First-principles data

Calculations on YGaAlN3 (Cm) (+1.5% [001] uniaxial strain) with PBE yield a lattice constant a of 5.834 Å, a lattice constant b of 10.22 Å, a lattice constant c of 5.308 Å, a density of 4.777 g/cm³, a mean distance to the nearest neighbour of 1.986 Å and a shortest distance from N to its first shell of neighbours of 1.906 Å.